Calculations on an adlayer of (CH3)3CN on Mo(110) (1.12 nm² cell) with rev-vdW-DF2 (remark: not checked against measurements) yield an adsorbate formation energy, averaged over all adsorbates at 0.9/nm², with respect to CH4(g), NH3(g) and H2(g) of 0.67 eV, an adsorbate formation energy, averaged over all adsorbates at 1.8/nm², with respect to CH4(g), NH3(g) and H2(g) of 0.66 eV, an adsorbate formation energy, averaged over all adsorbates at 2.7/nm², with respect to CH4(g), NH3(g) and H2(g) of 0.74 eV and an adsorbate formation energy, averaged over all adsorbates at 3.6/nm², with respect to CH4(g), NH3(g) and H2(g) of 0.82 eV.